Simulation summary

Formula; Space group; Case; Method; Remark; Result
c-BN; -; H_i, charge 0, spin 1/2, about C3v symmetry; PBEsol on HSE06 geometries; -; "net spin on all the B atoms 0.57 electrons; net spin on all the H atoms 0.13 electrons; net spin on all the N atoms 0.29 electrons"
β-Si3N4; P63/m; B on Si's site next to a vacancy of N, charge -1, spin 1/2, on the N site with 3 Si at a mean 1.73 Å, about Cs symmetry; DD-PBE0 on HSE06 geometries; this charge is never the stable one; "net spin on all the B atoms 0.01 electrons; net spin on all the N atoms 0.28 electrons; net spin on all the Si atoms 0.70 electrons"
c-Si; -; nearest-neighbor Si_i–B_Si pair, charge 0, spin 1/2, about Cs symmetry; PBEsol on HSE06 geometries; this charge is never the stable one; "net spin on all the B atoms 0.26 electrons; net spin on all the Si atoms 0.74 electrons"